{"compound": "Y2IrPd3", "space_group": "R-3m", "system": "at 12 GPa", "method": "DFT-LDA", "average DOS within approximately ±0.2 eV of the Fermi level [states/eV per atom]": 0.737}
{"compound": "Hg3SeTe2", "space_group": "Cc", "method": "PET-MAD-S 1.6 (machine-learned potential)", "ΔHf [eV/atom]": -0.2}
{"compound": "Ti3Nb3Pd2", "space_group": "R32", "method": "PBEsol+SOC", "average DOS within approximately ±0.2 eV of the Fermi level [states/eV per atom]": 0.806}
{"compound": "NbFe4Co", "space_group": "F-43m", "method": "GAM", "magnetization M [μB/atom]": 1.8}
{"compound": "Rh6AgCu", "space_group": "C2/m", "method": "WC", "average DOS within approximately ±0.2 eV of the Fermi level [states/eV per atom]": 1.247}
{"compound": "La3CuZrS7", "space_group": "P63", "method": "HSE", "atomic volume [Å³ per atom]": 24}
{"compound": "half-Heusler TiPtGe", "space_group": "F-43m", "system": "+0.75% uniaxial strain along [110]", "method": "HSE", "mass density [g/cm³]": 10.02, "mean nearest-neighbour (NN) spacing [angstrom]": 2.566, "shortest Pt–X distance (X in the first shell) [angstrom]": 2.566, "maximum first-shell Pt–neighbour separation r_max [angstrom]": 2.574, "mean ε_trans [%]": -0.227}
{"compound": "Fe5Sn", "space_group": "P-3m1", "system": "biaxially strained by -4.5% in the (0001) plane", "method": "PET-OMat-S (machine-learned potential)", "energy difference ΔE with respect to the unstrained lattice [meV atom⁻¹]": 47.63, "average in-plane stress (tensile positive) [GPa]": -13.02}
{"compound": "In3P2As", "space_group": "P-4m2", "system": "P-4m2 ordering, 22% unlike pairs", "method": "B1WC", "remark": "doubtful: it includes the strain energy of another functional's geometry", "total energy with respect to the P-4m2 configuration with 44% unlike-atom pairs [meV atom⁻¹]": -0.458}
{"compound": "HgInGa4Se8", "space_group": "P-42m", "method": "GGA-PBEsol", "average DOS within approximately ±0.4 eV of the Fermi level [states/eV per atom]": 0.289}
{"compound": "ZrPt6Ag", "space_group": "Cmmm", "system": "Cmmm-ordered", "method": "EAM (force field)", "isotropic shear modulus μ (Hill approximation) [GPa]": 30.19, "modulus of elasticity (Hill average) [GPa]": 86.04, "ω_max(Γ) of the simulation cell [cm-1]": 205.0, "energy relative to the ordered P4/mmm structure [meV atom⁻¹]": -11.92, "Hill-averaged Poisson ratio": 0.425, "longitudinal sound speed in the polycrystalline material [km/s]": 3.626}
{"compound": "NbW2Te6", "space_group": "Cm", "method": "HSE", "remark": "doubtful: it includes the strain energy of another functional's geometry", "ΔHf [eV/atom]": -0.3}